Within DFT-r2SCAN, the (100) surface of LaZn₃Al [I4mm, tetragonal] (4.3-Å-thick slab) is found to have a N(E) within ~0.2 eV of EF of 0.876 states/eV per atom.